DFT results

Within HSE06, the (110) face of Cs2RbGaF6 (cesium rubidium gallium fluoride) (space group Fm-3m, no. 225) (6.5 Å film) is found to have a theoretical smallest direct gap of 6.797 eV.
The (001) face of Ca-Mg compound Ca4Mg (space group P-421c, no. 114) (7.7 Å film) was studied in PBEsol, where its density of states within about 0.2 eV of the Fermi level equals 1.242 states/eV per atom.
the Y-Sc-Pd-In compound YSc2Pd4In (space group R-3m, no. 166) was studied in mBEEF, where its density of states within about 0.4 eV of the Fermi level equals 0.559 states/eV per atom.
Within r2SCAN+SOC, the (010) face of Sc-Au-Ga compound Sc6Au5Ga (space group Cmmm, no. 65) (14.3 Å film) (remark: doubtful) is found to have a density of states within about 0.2 eV of the Fermi level of 0.570 states/eV per atom.